DFT results

reaction MoCp2* → Mo(cyclo[CCHCHCHCH])(Cp)* + H* on Si-terminated Mo5Si3(110)
functional: RPBE//rev-vdW-DF2
remark: this method puts whole depositions too far uphill
Δ_rE for separately adsorbed species: -0.78 eV

the reaction H2O2* → 2 OH* on Rh(111) precovered with 1.9 (MeCp) per nm², 1.57 nm² cell
functional: RPBE//rev-vdW-DF2
remark: not checked against measurements
Δ_rE for separately adsorbed species: -2.47 eV

CHOH(ads) → HCO(ads) + H(ads) on Al/Cu-terminated η2-CuAl(001) in the b < c < a axis setting
functional: optB88-vdW//rev-vdW-DF2
remark: not checked against measurements
Δ_rE for separately adsorbed species: -0.62 eV

a-GeSe, reaction Ge-Se + HCl → Ge-Cl + H-Se of one molecule with one Ge-Se bond, at one 2.4 Å bond picked as typical, with the attacked Ge bonded to 4 Se, and the leaving Se to 2 Ge at an angle of 98° to the bond
functional: rev-vdW-DF2 on r2SCAN+rVV10 geometries
remark: the same calculation in r2SCAN+rVV10 missed its lab check on reaction energies; a learned potential made the glass
net reaction energy E_rxn (reference: molecule in vacuum and empty glass matrix, negative values favorable): 0.77 eV

SiH3Cl* dissociation to SiH2Cl* + H* on the (111) face of Si-terminated NiSi2 carrying 1.7 PF3 per nm², 1.15 nm² cell
functional: r2SCAN+rVV10//rev-vdW-DF2
remark: not checked against measurements; an adsorbed state may be short-lived
Δ_rE for separately adsorbed species: -1.08 eV

(2×1) Si(100) with one fluorine atom chemisorbed on each atom of the surface dimers, etch step (*Si)2SnF2 → the surface without it + SnF2(g) (SnF2 leaving; once the site has reacted with 1 F2; Sn in place of the reacting Si atom), 1.18 nm² cell
functional: HSE06-D3(BJ)//r2SCAN+rVV10
remark: not checked against measurements; the product is barely a minimum
energy change to the adsorbed products prior to desorption: 1.39 eV

reaction Si3H8* → SiH3SiH2* + SiH3* on Si-terminated PtSi(011) (axes b < a < c) precovered with 6.3 Cl per nm², 1.58 nm² cell
functional: RPBE//rev-vdW-DF2
remark: not checked against measurements; the surface itself rearranges
Δ_rE for separately adsorbed species: 1.19 eV

Ge(111) terminated with one H per outermost Ge atom, etch step (*Ge)GeCl3 + Cl(g) → *Ge• + GeCl4(g) (Cl• breaking the last Ge-Ge back bond; once the site has reacted with 2 HCl), 1.25 nm² cell
functional: HSE06-D3(BJ)//r2SCAN+rVV10
remark: not checked against measurements; its electronic state is in doubt; without the halogen atom's spin-orbit coupling
energy of reaction between the separated reactants and the separated products: -1.65 eV
ΔE_rxn (separated reactants → adsorbed products, before desorption): -2.18 eV

the reaction CH2CHCC* → CHCHCC* + H* on Al-terminated Ni2Al3(10-11)
functional: rev-vdW-DF2
remark: not checked against measurements
Δ_rE for separately adsorbed species: 0.23 eV

decomposition of CH3NH* into CH3N* and H* over the Mo/Si-terminated (110) facet of MoSi2 in its tetragonal phase
functional: optB88-vdW//rev-vdW-DF2
remark: not checked against measurements
Δ_rE for separately adsorbed species: -0.41 eV

OH-containing amorphous SiO2 (OH/Si molar ratio 1/6, cell composition Si36O75H6), reaction Si-O + H2S → Si-SH + H-O of one molecule with one Si-O bond, at one 1.61 Å bond picked as typical, with the attacked Si bonded to 4 O, and the leaving O to 2 Si at an angle of 150° to the bond
functional: r2SCAN+rVV10
remark: this method missed its lab check on reaction energies; the glass is a bond-switching model
net reaction energy E_rxn (reference: molecule in vacuum and empty glass matrix, negative values favorable): 1.64 eV

the reaction HCHO* → HCO* + H* on Ir(111) precovered with 2.9 PF3 per nm², 1.03 nm² cell
functional: RPBE//rev-vdW-DF2
remark: not checked against measurements
Δ_rE for separately adsorbed species: -0.61 eV

reaction Al(CH3CH(CH2)CH3)2(N(CH3)2)* → Al(CH3CH(CH2)CH3)(N(CH3)2)* + CH3CH(CH2)CH3* on Al-terminated D023-ZrAl3(110)
functional: r2SCAN+rVV10//rev-vdW-DF2
remark: this method puts whole depositions too far uphill
Δ_rE for separately adsorbed species: -0.40 eV

the reaction CHC* → C2* + H* on Al-terminated NiAl(100)
functional: rev-vdW-DF2
remark: not checked against measurements
Δ_rE for separately adsorbed species: 0.21 eV

the reaction CH3CH2OH* → CH3CH2O* + H* on Ru(0001) precovered with 4.9 C2H5 per nm², 1.02 nm² cell
functional: optB88-vdW//rev-vdW-DF2
remark: not checked against measurements; the layer has a lower arrangement that the search missed; the search may have missed a lower arrangement of the layer
Δ_rE for separately adsorbed species: -0.54 eV

amorphous hydrogenated silicon carbide (a-SiC:H) containing 42 at.% hydrogen (Si40C44H60 model), reaction Si-Si + CH3OH → Si-OCH3 + H-Si of one molecule with one Si-Si bond, at one 2.4 Å bond picked for a low transition state and for a low product, with the attacked Si bonded to 3 C and 1 Si, and the leaving Si to 3 C and 1 Si at angles of 96°, 101° and 118° to the bond
functional: r2SCAN on r2SCAN+rVV10 geometries
remark: the same calculation in r2SCAN+rVV10 missed its lab check on reaction energies; the glass is a bond-switching model
net reaction energy E_rxn (reference: molecule in vacuum and empty glass matrix, negative values favorable): -0.01 eV

elementary step CHNH* → CNH* + H* at the Si/Ti-terminated (0001) surface of Ti5Si3
functional: RPBE//rev-vdW-DF2
remark: not checked against measurements; the program warned about an electronic state; an adsorbed atom has sunk below the surface
Δ_rE for separately adsorbed species: -0.40 eV

dissociation of adsorbed HCOOH into adsorbed CHOH and O on CO-precovered Mo(321) (9.0 CO per nm²), 1.11 nm² cell
functional: RPBE//rev-vdW-DF2
remark: not checked against measurements; the surface itself rearranges; the layer rearranges into a higher form than its reference, and a lower one may exist; the layer has a lower arrangement that the search missed; the search may have missed a lower arrangement of the layer
Δ_rE for separately adsorbed species: 0.00 eV

amorphous La2Si2O7, reaction La-O + CH3OH → La-OCH3 + H-O of one molecule with one La-O bond, at one 2.51 Å bond picked as typical, with the attacked La bonded to 7 O, and the leaving O to 1 Si and 2 La at angles of 97° and 136° to the bond
functional: r2SCAN on r2SCAN+rVV10 geometries
remark: the same calculation in r2SCAN+rVV10 missed its lab check on reaction energies; a learned potential made the glass; other bonds change too; the search is unsure in glasses with a metal; the molecule falls apart with no barrier
net reaction energy E_rxn (reference: molecule in vacuum and empty glass matrix, negative values favorable): 1.60 eV

HI* dissociation to H* + I* on I-precovered (6.7 nm⁻²) Si-terminated Mo3Si(110), 1.35 nm² cell
functional: rev-vdW-DF2
remark: not checked against measurements
Δ_rE for separately adsorbed species: -0.22 eV

bare β-Si3N4(0001), reaction Ti(NMe2)4 → Ti(NMe2)3* + NMe2* (dissociative adsorption), 1.50 nm² cell
functional: rev-vdW-DF2//r2SCAN+rVV10
remark: not checked against measurements; other bonds change too
ΔE from reactants at infinite separation to product: -6.40 eV

elementary step Zn(C2H5)F* + * → ZnF* + C2H5* on Pt(111)
functional: r2SCAN+rVV10//rev-vdW-DF2
remark: this method puts whole depositions too far uphill
Δ_rE for separately adsorbed species: -1.24 eV

decomposition of surface-bound SiHF2 to surface-bound SiHF and F on Si-terminated ZrSi2(021) (c < a < b)
functional: RPBE//rev-vdW-DF2
remark: not checked against measurements
Δ_rE for separately adsorbed species: 0.01 eV

elementary step AlH3Cl* → AlH2Cl* + H* at the Al/Ru-terminated (110) surface of RuAl
functional: RPBE//rev-vdW-DF2
remark: this method puts whole depositions too far uphill
Δ_rE for separately adsorbed species: -1.09 eV